Task: estimate the optB88-vdW//rev-vdW-DF2 result for breakdown of CCCCC already adsorbed on Al-terminated Al3Ti(110) into CCCC* and adsorbed C (remark: not checked against measurements).
Answer: surface reaction energy ΔE, each adsorbate in its own cell 0.61 eV

Q: What does PBE0-D3(BJ) give for the gas-phase reaction BMe2(iPr) → BMe2 + iPr (remark: not checked against measurements)?
A: The BDE_298 is 381.6 kJ/mol and the ΔrS(298 K, 1 bar) is 191 J/(mol K).

Q: What does transition-state theory on optB88-vdW//r2SCAN+rVV10 give for (dimethylamino)dimethyl(octyl)silane adsorbed on bare W(110) (1.48 nm² cell, gas at 10 Pa) (remark: not checked against measurements; crowded by its periodic images)?
A: The log10 θ_eq of the intact molecule at 250 °C, neglecting reactions is 0.0.

Task: estimate the PBEsol ΔSCF on r2SCAN+rVV10 geometries result for a C atom (in C7H18NSi, which has no bond to the surface; bonded to 3 H and Si; C-Si 1.85 Å; one of 2 alike) of reacted trimethyl(pyrrolidino)silane (turned into C7H18NSi (with H from the slab, with no bond to the surface)) on TiN(111) with a mixed O/OH termination (O:OH = 2:1) filling all sites of the next N layer (1.08 nm⁻² coverage) (remark: its lab check passed, but had no case like this; an idealized termination; other products may be lower; the hole is probably overscreened in this small cell; a charge-transfer final state, so the main line may lie higher).
Answer: E_B(C 1s) (E_F = 0, calibrated to one experimental line) 285.73 eV

Q: What does a collision-limit estimate on CCSD(T)//PBE0-D3(BJ) with Lindemann falloff give for the gas-phase reaction Al(C2H5)Br2 → Al(C2H5)Br + Br (remark: not checked against measurements)?
A: The log10(k_max / s⁻¹) at 300 °C in 100 Pa N2, with k_max an upper bound on the rate constant is -21.3.

Q: What does r2SCAN+rVV10//rev-vdW-DF2 give for cyclo[CH(SiCl)CHCHCHCH] adsorbed on Si-terminated C49-TiSi2(021) (axes a < c < b) (remark: the same calculation in rev-vdW-DF2 missed its lab check)?
A: The reaction energy of formation from gaseous HCl, SiH4, CH4 and H2 is 4.33 eV.

Q: What does binary-encounter-Bethe (BEB) theory on Hartree-Fock orbitals with an ωB97M-V threshold give for gaseous GeCl2(PH3) (name: dichloro(phosphine)germanium) (remark: not checked against measurements)?
A: The Maxwell-averaged electron ionisation rate coefficient ⟨σv⟩ at T_e = 2 eV is 4.6e-16 m³/s, the Maxwell-averaged electron ionisation rate coefficient ⟨σv⟩ at T_e = 3 eV is 3.6e-15 m³/s, the Maxwell-averaged electron ionisation rate coefficient ⟨σv⟩ at T_e = 5 eV is 2.3e-14 m³/s and the Maxwell-averaged electron ionisation rate coefficient ⟨σv⟩ at T_e = 10 eV is 1.1e-13 m³/s.

Task: estimate the r2SCAN with HSE06 band edges result for a rhodium dopant on a lanthanum site in A-type lanthanum sesquioxide (remark: such peaks were too low in GaN).
Answer: emission peak energy for radiative hole capture in charge state -2 1.98 eV

Task: estimate the ωB97M-V/SMD//B3LYP-D4 with no outer waters result for aqueous [Te(C3H2O4)(OH)5]⁻ (octahedral, singlet, ligand bound by 1 carboxyl O; ligand, in any protonation state: malonate).
Answer: q_IAO(Te) 2.81 e, intrinsic atomic orbital charge on the malonate ligand -1.42 e, average IAO charge per hydroxide ligand -0.48 e and max q_IAO(H) 0.421 e

Q: What does r2SCAN on r2SCAN+rVV10 geometries give for Y in place of Al paired with O in place of N at the 180° domain wall on (11-20) in wurtzite AlN (the armchair inversion boundary, charge +1, defect at (0.333, 0.667, 0) and (-0.333, 0.333, 0) of the non-polar parent's cell, one defect per 107 Å² of wall) (remark: not checked against measurements; uncorrected for its images' field, which can attract the wall)?
A: The defect–domain-wall binding energy (positive = attractive) is 0.103 eV and the absolute domain-to-domain energy difference of the defect is 0.000 eV.

Q: What does rev-vdW-DF2 give for parallel-stacked bilayer InSe switched from AbbA BccB to AbbA CaaC by interlayer sliding (biaxial strain ε = -1%, site order: bottom to top, uppercase = anion) (remark: not checked against measurements; sensitive to the choice of valence shells)?
A: The E_b is 15.87 meV/Å^2, the energy barrier to lateral sliding of the layers is 18.49 meV per unit cell, the areal sliding energy barrier is 1.338 meV/Å^2 and the theoretical shear strength for interlayer slip is 294 MPa.

Task: estimate the ωB97M-V/SMD//B3LYP-D4 result for the wet-etch reaction in which aqueous OH⁻ breaks the Si-Si bond of silicon modeled as a SiF3-SiH3 cluster (extra explicit waters: 3, etchant: 1 M, mechanism: associative) (remark: this method missed its lab check; no saddle was found, so a constrained structure stands in for it).
Answer: electronic energy of TS1 (Si–O bond formation) relative to the isolated reactants -21.3 kJ/mol

Task: estimate the harmonic transition-state theory on r2SCAN+rVV10//rev-vdW-DF2 result for *Al(C2H5)2Cl → *Al(C2H5)Cl + *C2H5 on the Al-terminated (110) facet of Al3Ta (remark: the same calculation in rev-vdW-DF2 missed its lab check on barriers; no saddle was found on the path).
Answer: log10 of the rate constant of the forward reaction in s⁻¹ at 200 °C 10.5, log10 of the rate constant of the forward reaction in s⁻¹ at 300 °C 11.2, log10 of the rate constant of the forward reaction in s⁻¹ at 400 °C 11.7, log₁₀(k_−1/s⁻¹), reverse step, per site with θ = 1 for each reacting adsorbate, T = 300 °C 13.1 and log₁₀ of the surface reaction probability per collision from the gas phase at 300 °C 0.0

Task: estimate the DFT-r2SCAN result for a neutral Ta vacancy in TaN (P-62m) (the lowest of the inequivalent Ta sites, removed Ta referred to the pure element) (remark: not checked against measurements).
Answer: ΔE_f 3.2 eV

Q: What does PBEsol + Boltzmann transport with a constant relaxation time give for Ti5Al2C3 (R-3m) (r2SCAN structure) (remark: the same calculation in r2SCAN missed its lab check on Hall coefficients for a constant mean free path; so anisotropic that a polycrystal's value can lie far from the mean)?
A: The low-field Hall coefficient R_0 for H ∥ a at T = 295 K is -2.68 ×10⁻¹⁰ m³/C, the ordinary part of the weak-field Hall coefficient at 295 K for H//c (R_H < 0 if electron-like) is 2.15 ×10⁻¹⁰ m³/C and the ordinary ⟨R_H⟩ (295 K, B → 0, orientation average) is -1.07 ×10⁻¹⁰ m³/C.

Q: What does r2SCAN+rVV10 give for wurtzite AlN with Ga on 8.33% of the cation sites (stress-free, one quasi-random Al44Ga4N48 cell, single domain) (remark: not checked against measurements)?
A: The e33 is 1.42 C/m², the e31 is -0.58 C/m², the e15 is -0.32 C/m² and the clamped-film piezoelectric coefficient e31,f is -0.97 C/m².

Q: What does RPBE ΔSCF on r2SCAN+rVV10 geometries give for a surface Ni atom (bonded to 6 Al and 4 Ni, and to C of the adsorbate; 0.1 Å above the adsorbate-free surface's top heavy atom) beside intact adsorbed CF2 on clean NiAl(110) surface (1.08 nm⁻² coverage) (remark: its lab check passed, but had no case like this; at best metastable, as a reacted form is lower)?
A: The E_B(Ni 2p3/2) (E_F = 0, calibrated to one experimental line) is 853.48 eV and the XPS chemical shift of Ni 2p3/2 from the substrate component is 0.61 eV.

Task: estimate the one-shot HSE06 on r2SCAN+rVV10 orbitals and geometries result for a free-standing (101) slab of polar orthorhombic (Pca21) Hf0.5Zr0.5O2 with 8 cation layers (polar direction c, Hf/Zr/Hf/Zr plane sequence, per 37 Å² cell the positive face gains 2 F⁻ and the negative face has as many O replaced with F) (remark: not checked against measurements; it may have no barrier to the lower form; only metastable; the k-mesh can miss a band edge).
Answer: ionization potential of the positively poled surface 6.67 eV, IP on the negative side of the polarization 7.82 eV, χ (P⁺ surface) 1.75 eV, electron affinity (negative polarization face) 2.89 eV and computed E_g (counting any surface states) 4.9 eV

Task: estimate the r2SCAN+rVV10 result for a freestanding HfO2 membrane with (110) faces and 6 cation layers, derived from the tetragonal P42/nmc polymorph (planes indexed in a 3.6 Å × 3.6 Å × 5.2 Å cell, peroxide-type O adatom coverage of 2 per 26 Å² cell on each face) (remark: not checked against measurements; the k-mesh can miss a band edge).
Answer: IP (average of both sides) 7.20 eV, EA (average of both surfaces) 3.73 eV and computed E_g (counting any surface states) 3.5 eV

Q: What does PBEsol (partly with r2SCAN force constants) + T-matrix and Boltzmann transport give for a cobalt dopant on a carbon site in 3C-carborundum (q = +1, Co relaxed off-site to a vacancy–interstitial-like geometry, no electron–phonon scattering, defect density 1e20 cm⁻³) (remark: the same calculation in r2SCAN missed its lab check on dopants that give free carriers; the defect's scattering is probably a little low; from a small supercell, whose images affect the defect strongly; rough, as a distortion around the defect is nearly unstable)?
A: The mean phonon-defect scattering rate at 2 THz (force-constant perturbation only) is 9.5 ns⁻¹, the mean phonon-defect scattering rate at 3 THz (force-constant perturbation only) is 440 ns⁻¹, the mean phonon-defect scattering rate at 4 THz (force-constant perturbation only) is 40 ns⁻¹, the mean phonon-defect scattering rate at 6 THz (force-constant perturbation only) is 57 ns⁻¹, the mean phonon-defect scattering rate at 8 THz (force-constant perturbation only) is 140 ns⁻¹ and the mean phonon-defect scattering rate at 12 THz (force-constant perturbation only) is 140 ns⁻¹.

Q: What does harmonic transition-state theory on RPBE//rev-vdW-DF2 give for the reaction CH3NC(CH2)NCH2* → CH3NCCH2* + CH2N* on Si-terminated MnP-type RhSi(011) (axes b < a < c)?
A: The log10 of the rate constant of the forward reaction in s⁻¹ at 200 °C is 8.4, the log10 of the rate constant of the forward reaction in s⁻¹ at 300 °C is 9.5, the log10 of the rate constant of the forward reaction in s⁻¹ at 400 °C is 10.2 and the log₁₀(k_−1/s⁻¹), reverse step, per site with θ = 1 for each reacting adsorbate, T = 300 °C is 2.9.

Task: estimate the DFT-r2SCAN result for gadolinium-doped wurtzite GaN (8.33% of cation sites) ((0001) film, equibiaxial strain 0%, one SQS realization, cell contents Ga44Gd4N48) (remark: not checked against measurements).
Answer: κ_⊥ (static, perpendicular to c, fixed strain) 10.29 and static k value along c at fixed strain 11.71

Q: What does DFT-r2SCAN give for an O atom (bonded to 1 Ga and 3 Zn at 1.80 to 2.06 Å) in amorphous In-Ga-Zn-O (In:Ga:Zn = 2:1:2) (undefected host, quenched structure no. 1) (remark: such values missed their lab check; a learned potential made the glass; the sign means little, as η is near 1)?
A: The electric quadrupole coupling constant C_Q of the O-17 nucleus is 2.66 MHz and the EFG tensor asymmetry is 0.91.

Task: estimate the one-shot HSE06 on r2SCAN+rVV10 orbitals and geometries result for a substrate-free film of 6 cation layers cut parallel to (11-20) from a wurtzite-type ZnO crystal (P63mc) (clean surface) (remark: not checked against measurements; the k-mesh can miss a band edge).
Answer: electron affinity from the bulk CBM, averaged over both surfaces 4.79 eV